First-principles data

Au$_{4}$La$_{3}$Li$_{4}$ in Immm was studied in r2SCAN, where its shear modulus equals 17 GPa and its Young's modulus E equals 47 GPa. Within r2SCAN, CoY$_{3}$O$_{6}$ in Cmc2$_{1}$ is found to have a shear modulus of 60 GPa and a Young's modulus E of 158 GPa. Ir$_{3}$Ti$_{5}$ in P4/mmm was studied in r2SCAN, where its shear modulus equals 76 GPa and its Young's modulus E equals 202 GPa. Within r2SCAN, CaO$_{3}$ in Aea2 is found to have a shear modulus of 29 GPa and a Young's modulus E of 78 GPa. RuVP$_{2}$ in P2$_{1}$/m was studied in r2SCAN, where its shear modulus equals 100 GPa and its Young's modulus E equals 245 GPa. Within r2SCAN, Sc5Rh2In4 in Pbam is found to have a shear modulus of 48 GPa and a Young's modulus E of 123 GPa. Within r2SCAN, CaPtZn in Cmcm is found to have a shear modulus of 36 GPa and a Young's modulus E of 96 GPa. Within r2SCAN, CdYCaNaF$_{8}$ in I$\bar{4}$m2 is found to have a shear modulus of 38 GPa and a Young's modulus E of 100 GPa. Pu$_{2}$O$_{2}$Te in I4/mmm was studied in r2SCAN, where its shear modulus equals 39 GPa and its Young's modulus E equals 100 GPa. Within r2SCAN+rVV10, Hg$_{3}$Cs$_{2}$Se$_{4}$ in Ibam is found to have a shear modulus of 11 GPa and a Young's modulus E of 29 GPa. NiMn$_{2}$ in Immm was studied in r2SCAN+rVV10, where its shear modulus equals 55 GPa and its Young's modulus E equals 142 GPa. V$_{4}$Ge$_{2}$C in Pbam was studied in r2SCAN, where its shear modulus equals 107 GPa and its Young's modulus E equals 270 GPa.